Calculated properties

KBiHf2O6 (C2/m) was studied in r2SCAN+D3(BJ), where its direction-averaged hole mass mh (harmonic mean) equals 0.723 m₀.